{"compound": "TiRu6Si5", "space_group": "C2/m", "system": "neutral Ru vacancy (next to 6 Ru, 7 Si and 1 Ti), 36-atom cell, from the pure elements", "method": "r2SCAN", "remark": "doubtful", "energy of formation [eV]": 2.1}
{"compound": "BaCa2Br6", "space_group": "#162", "method": "PET-OMat-S (machine-learned potential)", "heat of formation [eV per atom]": -2.2}
{"compound": "BaFeP", "space_group": "P4/nmm", "system": "(100) surface, 9.5 Å film", "method": "PBEsol+DMFT", "largest paramagnetic-state d-shell local moment at long times [Bohr magnetons]": 0.809, "max. instantaneous d moment [Bohr magnetons]": 1.806, "effective mass enhancement": 1.563}
{"compound": "CrFe4Ir", "space_group": "#216", "system": "neutral vacant iridium site (Va_{Ir}), vs. pure elements, 24 atoms/cell", "method": "PET-OMat-S (machine-learned potential)", "energy of formation [eV]": 2.8}
{"compound": "RaGa2Br6", "space_group": "#146", "system": "sheet, 4 monolayers", "method": "mTASK", "remark": "doubtful", "electron band mass [m_e]": 3.40}
{"compound": "Sr5Al6", "space_group": "#187", "method": "HISS", "electronic DOS in a window of about ±0.4 eV centered on the Fermi energy [states/eV per atom]": 0.474}
{"compound": "YSc2Sb3", "space_group": "I4/mmm", "method": "OFR2", "electronic DOS in a window of about ±0.2 eV centered on the Fermi energy [states/eV per atom]": 0.143}
{"compound": "ErPt", "space_group": "#62", "method": "r2SCAN", "magnetic moment [μ_B/atom]": 1.5}
{"compound": "L12 PtNi3", "space_group": "#221", "system": "tantalum-on-nickel substitution (Ta_{Ni}), 1 out of 24", "method": "BEEF-vdW", "remark": "doubtful: it includes the strain energy of another functional's geometry", "ΔE_sub [eV]": -1.5}
{"compound": "BaSn5Te6 (010)", "space_group": "#12", "system": "6.8 Å thick", "method": "PBEsol", "calculated electronic band gap [eV]": 0.0}
{"compound": "CaAu2GaGe", "space_group": "P4/nmm", "method": "LDA", "electronic DOS in a window of about ±0.2 eV centered on the Fermi energy [states/eV per atom]": 0.406}
{"compound": "Pd13B2", "space_group": "#2", "system": "cadmium-on-palladium substitution (Cd_{Pd}) (site 6 of 7), 1 out of 26", "method": "r2SCAN+SOC", "remark": "doubtful: it includes the strain energy of another functional's geometry", "ΔE_sub [eV]": -0.6}
{"compound": "plumbic oxide", "space_group": "#62", "system": "sodium-on-lead substitution (Na_{Pb}), 1 out of 8", "method": "PBEsol", "ΔE_sub [eV]": 4.1}
{"compound": "Zr6Ga2P", "space_group": "#189", "method": "PBEsol", "C33 [GPa]": 196.2, "C44 [GPa]": 68.83, "largest normal-mode wavenumber at the simulation cell's Brillouin-zone center [cm⁻¹]": 377.3, "Hill-averaged Poisson ratio": 0.281, "polycrystalline longitudinal sound velocity [km/s]": 5.596, "transverse wave speed cT in a polycrystalline solid [km/s]": 3.088}
{"compound": "Hg3SSe2", "space_group": "#9", "system": "indium-on-mercury substitution (In_{Hg}) (site 3 of 3), 1 out of 18", "method": "r2SCAN+SOC", "remark": "doubtful: it includes the strain energy of another functional's geometry", "ΔE_sub [eV]": -0.6}
{"compound": "Ag4TaNb3O12", "space_group": "Im-3m", "method": "HSE06", "average volume per atom [Å3/atom]": 12}
{"compound": "Hf2Fe3Sn", "space_group": "P63/mmc", "system": "neutral Fe vacancy, 36-atom cell", "method": "PBEsol", "remark": "doubtful", "total spin moment ms of the cell [Bohr magnetons]": 21.15}
{"compound": "InGaAl2N4", "space_group": "#38", "system": "oxygen-on-nitrogen substitution (O_{N}) (next to 2 Al and 2 Ga), 1 out of 32", "method": "PBEsol+D3(BJ)", "remark": "doubtful: it includes the strain energy of another functional's geometry", "ΔE_sub [eV]": -1.1}
{"compound": "NbIr7", "space_group": "#225", "system": "silver-on-iridium substitution (Ag_{Ir}) (next to 12 Ir), 1 out of 28", "method": "HISS", "electronic DOS in a window of about ±0.4 eV centered on the Fermi energy [states/eV per atom]": 0.448}
{"compound": "Al3PAs2 (010)", "space_group": "#36", "system": "10.3 Å thick", "method": "TASK", "ionisation energy [eV]": 5.8}
{"compound": "NiPt (11-20)", "space_group": "#156", "system": "4.0 Å thick", "method": "PET-OMat-S (machine-learned potential)", "surface energy per unit area [J/m²]": 2.1}
{"compound": "Cd5Se4Te", "space_group": "#82", "system": "neutral tellurium self-interstitial (Te_{i}), vs. pure elements, 30 atoms/cell", "method": "HSE06", "remark": "doubtful: it includes the strain energy of another functional's geometry", "energy of formation [eV]": 2.0}
{"compound": "Ta4MoSe10", "space_group": "#8", "system": "niobium-on-tantalum substitution (Nb_{Ta}) (site 3 of 4), 1 out of 12", "method": "r2SCAN+D3(BJ)", "electronic DOS in a window of about ±0.4 eV centered on the Fermi energy [states/eV per atom]": 0.526}
{"compound": "cadmium monoxide (001)", "space_group": "#223", "system": "11.4 Å thick", "method": "r2SCAN", "electron affinity [eV]": 5.4}